Simulation summary

We ran PBEsol on SrGdAu2Ga2 (space group P-3m1) and found that its mass density is 9.604 g cm⁻³, its average nearest-neighbor distance ⟨dNN⟩ is 2.839 Å, its a-axis length is 4.572 Å, its c-axis length is 7.433 Å and its mean bond length between the Gd site and its 12 nearest neighbours is 3.063 Å.
When MgB2Se4 (space group I4/m) is calculated with PBEsol, the Debye temperature from elastic constants is 275.8 K.